Simulation summary

r2SCAN with half a core hole gives an O atom (neighbours Zn at 1.97 Å (which has 4 O), In at 2.07 Å (6 O), In at 2.14 Å (5 O)) in low-density a-InGaZnO4 model with ρ = 5.24 g·cm⁻³ (defect-free, quenched sample 3, 1 eV broadening, energy scale calibrated to ZnO's measured peak) (remark: such values missed their lab check; a learned potential made the glass) an O K-edge onset energy (σ = 0.25 Mb) of 530.94 eV, a normalized first moment of the O K-edge XAS spectrum over 528–548 eV of 538.64 eV, a position of the 1st of 3 absorption peaks at the O K edge of 532.6 eV, an E_peak (O K-edge XAS, 2nd of 3 peaks) of 537.7 eV and an O K-edge XAS peak energy E_peak (3rd of 3) of 544.5 eV.